compound; space group; system; method; result
W2TiMoS8; No. 156; neutral sulfur vacancy (site 6 of 8), supercell size: 48 atoms, reference: pure elements; r2SCAN+D3(BJ); energy of formation 3.74 eV
Ba3Mg2; P4/mmm; (101) surface, 4.2 Å film; PBEsol; density of states N(E) averaged over approximately EF ± 0.2 eV 1.961 states/eV per atom